* (100)-oriented TiIrGe surface (Pnma): r2SCAN surface energy 1.77 J/m²
* (410)-oriented BaY₂O₄ surface (Pnma): r2SCAN surface energy 1.21 J/m²
* La3Pd2Tl3 (P-62m), (10-10) surface: r²SCAN+rVV10 surface energy 1.08 J/m²
* (110)-oriented BiZn₈In₇Al₈O₃₂ surface (C2/m): r2SCAN surface energy 1.29 J/m²